Simulation summary

Crystal, Space group, Case, Theory, Remark, Result, observed
B2 RhAl, Pm-3m, -0.5% uniaxial strain along [111], DFT (PBEsol), -, phonon-limited resistivity at 300 K 4 μΩ cm, -
zinc-blende ZnS, -, +6.75% shear strain between [001] and [110], PET-OMAD-S (machine-learned potential), -, energy relative to the unstrained cell 12.96 meV/atom; shear stress 3.206 GPa, -
HfSiC2, P3m1, -, PET-MAD-S 1.6 (machine-learned potential), -, lowest optical phonon at the zone centre (negative if imaginary) 194.7 cm⁻¹; mean lattice thermal conductivity at 300 K 70.55 W/(m K); lattice thermal conductivity across the c axis at 300 K 75.49 W/(m K); lattice thermal conductivity along the c axis at 300 K 60.66 W/(m K); mean lattice thermal conductivity at 300 K with a single isotope of each element 73.63 W/(m K), -
rock-salt hafnium carbide, -, -, DFT (PBEsol), -, highest zone-centre vibration of the computed cell 585.2 cm⁻¹; Poisson's ratio (Hill average) 0.202; longitudinal speed of sound in a polycrystal 6.268 km/s; transverse speed of sound in a polycrystal 3.830 km/s; elastic Debye temperature 546.9 K, "Poisson's ratio = 0.18 (cubic), Debye temperature = 552 K (NaCl type, from elastic constants)"
ScInN2, R-3m, -, DFT (r2SCAN), without LO-TO splitting, highest zone-center phonon 598 cm⁻¹, -
NaAlSi, P4/nmm, -, DFT (PBEsol), doubtful, Drude plasma energy (along c) 0.394 eV, -
AlBP2, R3m, -1.5% biaxial strain in the (11-20) plane, RPBE, -, calculated smallest direct gap 1.415 eV, -
ordered GaAs0.75Sb0.25, P3m1, -, DFT (PBEsol), -, elastic constant C44 30.87 GPa; Poisson's ratio (Hill average) 0.254; Vickers hardness (empirical estimate) 5.619 GPa; longitudinal speed of sound in a polycrystal 4.581 km/s; transverse speed of sound in a polycrystal 2.629 km/s; elastic Debye temperature 300.9 K, -